r2SCAN+U run on UAg3Br2Cl6 (space group C2/m, no. 12) finished: hole mass (at 10° from [101]) = 1.8 m_e, hole mass (along b) = 1.9 m_e, hole mass (at 24° from c) = 4.4 m_e
r2SCAN+rVV10 run on KSbSeS (space group P-1, no. 2) finished: hole mass (at 15° from a) = 0.60 m_e, hole mass (at 18° from b) = 1.3 m_e, hole mass (at 19° from the normal to the ab plane) = 2.2 m_e
DFT-r2SCAN run on ZrMnSrN3 (space group P21/m, no. 11) finished: hole mass (along b) = 0.41 m_e, hole mass (along [101]) = 1.2 m_e, hole mass (at 6° from [10−1]) = 33 m_e
r2SCAN+rVV10 run on ScLiI4 (space group C2/m, no. 12) finished: hole mass (along b) = 0.55 m_e, hole mass (at 5° from the normal to the bc plane) = 2.5 m_e, hole mass (at 5° from c) = 7.0 m_e
r2SCAN+rVV10 run on Al2AgKBr8 (space group P-3, no. 147) finished: hole mass (in the ab plane) = 3.6 m_e, hole mass (along c) = 5.8 m_e
DFT-r2SCAN run on YLaNa2F8 (space group I-4m2, no. 119) finished: hole mass (in the ab plane) = 4.5 m_e, hole mass (along c) = 2.7 m_e
r2SCAN+rVV10 run on LaNI (space group C2/m, no. 12) finished: hole mass (along a) = 0.34 m_e, hole mass (along b) = 2.2 m_e, hole mass (normal to the ab plane) = 18 m_e
r2SCAN+U run on PdNiAg2F6 (space group P-1, no. 2) finished: hole mass (at 14° from [10−1]) = 2.3 m_e, hole mass (at 26° from the normal to the bc plane) = 13 m_e, hole mass (at 9° from b) = 28 m_e
r2SCAN+rVV10 run on Ba2OTe (space group P4/nmm, no. 129) finished: hole mass (in the ab plane) = 5.6 m_e, hole mass (along c) = 0.37 m_e
DFT-r2SCAN run on EuAsO2Br (space group P21/m) finished: hole mass (along b) = 29 m_e
DFT-r2SCAN run on RbIF8 (space group P4/nmm, no. 129) finished: hole mass (in the ab plane) = 45 m_e
r2SCAN+rVV10 run on C13H20O6S (space group P-1, no. 2) finished: hole mass (at 16° from b) = 41 m_e, hole mass (at 12° from a) = 42 m_e
DFT-r2SCAN run on NpAc3P2N8 (space group P-3m1, no. 164) finished: hole mass (in the ab plane) = 0.54 m_e
r2SCAN+rVV10 run on OsBr5Cl (space group P-1) finished: hole mass (at 14° from b) = 0.31 m_e, hole mass (at 18° from [011]) = 1.8 m_e, hole mass (normal to the bc plane) = 39 m_e
r2SCAN+rVV10 run on HgCsTe (space group Immm, no. 71) finished: hole mass (along c) = 0.15 m_e, hole mass (along a) = 0.92 m_e, hole mass (along b) = 13 m_e
r2SCAN+rVV10 run on Gd2H2Br3Cl (space group P3m1, no. 156) finished: hole mass (in the ab plane) = 2.1 m_e, hole mass (along c) = 1.8 m_e
r2SCAN+rVV10 run on K7O2Br3 (space group I4/mmm, no. 139) finished: hole mass (in the ab plane) = 1.3 m_e
r2SCAN+rVV10 run on Ca5Sb2Te2 (space group Cmce, no. 64) finished: hole mass (along b) = 0.24 m_e, hole mass (along c) = 0.31 m_e, hole mass (along a) = 0.94 m_e
r2SCAN+rVV10 run on Cs3Pb2I2Br5 (space group I4/mmm) finished: hole mass (in the ab plane) = 0.24 m_e
r2SCAN+rVV10 run on ZrLi2Rb2Se4 (space group C2/m, no. 12) finished: hole mass (along b) = 0.32 m_e, hole mass (at 2° from a) = 1.3 m_e, hole mass (at 2° from the normal to the ab plane) = 38 m_e
DFT-r2SCAN run on MnFr2H5 (space group I4mm, no. 107) finished: hole mass (in the ab plane) = 15 m_e, hole mass (along c) = 5.9 m_e
r2SCAN+U+rVV10 run on CrHP2O7·7H2O (space group P-1, no. 2) finished: hole mass (at 4° from [1−11]) = 13 m_e
r2SCAN+rVV10 run on NaTlCaBr4 (space group Imma) finished: hole mass (along a) = 0.90 m_e, hole mass (along b) = 0.98 m_e, hole mass (along c) = 43 m_e
r2SCAN+rVV10 run on AuRb4HBr2 (space group P2/m, no. 10) finished: hole mass (along b) = 4.2 m_e, hole mass (at 17° from c) = 32 m_e